Calculated properties

crystal & system & theory & remark & segregation energy at the most stable site, relative to a substitutional site in bulk CuAl₂ (negative = favorable segregation) [eV] \\
\hline
Ti substituting for Cu at the (101)[010] symmetric tilt grain boundary in θ-CuAl2 & one solute atom per 0.92 nm² & r2SCAN & not checked against measurements; a lower structure of the clean boundary exists; the solute relaxes over 1 Å off that site & -0.43 \\